First-principles data

Formula	Symmetry	System	Functional	Remark	Three-axis-averaged transverse orbital Δρ/ρ(0) at Bℓ = 100 T nm (ℓ the mean free path) [%]	Three-axis-averaged transverse orbital Δρ/ρ(0) at Bℓ = 1000 T nm (ℓ the mean free path) [%]	Orbital magnetoresistance with field parallel to current (average of three axes, B times mean free path = 100 T nm) [%]	Orbital magnetoresistance with field parallel to current (average of three axes, B times mean free path = 1000 T nm) [%]
SrAu2Ga2	P4/nmm	r2SCAN structure	LAK + Boltzmann transport with a constant mean free path	not checked against measurements	2.4	71	0.95	14
Zr3Hg	Pm-3n	r2SCAN structure	PBEsol + Boltzmann transport with a constant mean free path	not checked against measurements	2.1	50	1.1	26
rock-salt zirconium carbide	Fm-3m	r2SCAN structure	LAK + Boltzmann transport with a constant mean free path	not checked against measurements	1.6	67	0.12	2.3
HfNi4As2	P42/mnm	r2SCAN structure	r2SCAN + Boltzmann transport with a constant mean free path	not checked against measurements	1.7	42	0.87	15
ThCr2Si2-type BaRh2As2	-	r2SCAN structure	LAK + Boltzmann transport with a constant mean free path	not checked against measurements	0.91	32	0.37	12
YNi4P2	P42/mnm	r2SCAN structure	PBEsol + Boltzmann transport with a constant mean free path	not checked against measurements	3.6	67	1.7	26
YAgSn	P63mc	r2SCAN structure	r2SCAN + SOC + Boltzmann transport with a constant mean free path	not checked against measurements	1.3	86	0.19	6.2
SrAu2Al2	P4/nmm	r2SCAN structure	HSE06 + Boltzmann transport with a constant mean free path	not checked against measurements	2.8	81	1.4	19
NbNiB	Cmcm	r2SCAN structure, axes c < a < b	r2SCAN + Boltzmann transport with a constant mean free path	not checked against measurements	1.4	46	0.55	11
PtHg4	Im-3m	r2SCAN structure	r2SCAN + SOC + Boltzmann transport with a constant mean free path	not checked against measurements	2.3	130	1.0	22
osmium disilicide	C2/m	r2SCAN structure, axes b < c < a	r2SCAN + Boltzmann transport with a constant mean free path	not checked against measurements; it has a gap, or nearly one, in some functional, so may be no metal	1.6	95	0.52	11
Ba7Al4Ge9	Fmm2	r2SCAN structure, axes c < a < b	HSE06 + Boltzmann transport with a constant mean free path	not checked against measurements	3.8	110	1.4	21
C15 Laves phase BaPd2	Fd-3m	r2SCAN structure	r2SCAN + SOC + Boltzmann transport with a constant mean free path	not checked against measurements	2.4	120	0.42	6.4
Lu5Si3	P63/mcm	r2SCAN structure	PBEsol + Boltzmann transport with a constant mean free path	not checked against measurements	2.1	41	0.75	13
HfOs2	P63/mmc	r2SCAN structure	r2SCAN + Boltzmann transport with a constant mean free path	not checked against measurements	2.6	72	1.2	25
PtPb2	I4/mcm	r2SCAN structure	r2SCAN + SOC + Boltzmann transport with a constant mean free path	not checked against measurements	2.1	66	1.2	24
Hf2Pt3	I4/mmm	r2SCAN structure	r2SCAN + Boltzmann transport with a constant mean free path	not checked against measurements; the lattice has imaginary phonons at 295 K in one or more functionals	1.1	36	0.35	11
Ti2P	P-62m	r2SCAN structure	LAK + Boltzmann transport with a constant mean free path	not checked against measurements	1.8	52	0.84	17
Sr3Al2Ge2	Immm	r2SCAN structure, axes a < b < c	LAK + Boltzmann transport with a constant mean free path	not checked against measurements	0.57	30	0.22	8.5
ReGa3	P42/mnm	r2SCAN structure	LAK + Boltzmann transport with a constant mean free path	not checked against measurements	1.7	44	0.88	24
NbNiSi	Pnma	r2SCAN structure, axes b < a < c	r2SCAN + SOC + Boltzmann transport with a constant mean free path	not checked against measurements	3.4	70	1.4	21
BaCd11	I41/amd	r2SCAN structure	r2SCAN + Boltzmann transport with a constant mean free path	not checked against measurements	4.8	75	2.5	25
CsHg2	Imma	r2SCAN structure, axes a < b < c	HSE06 + Boltzmann transport with a constant mean free path	not checked against measurements	2.5	51	1.5	26
Li2PdAl	F-43m	r2SCAN structure	LAK + Boltzmann transport with a constant mean free path	not checked against measurements	0.45	18	0.17	6.0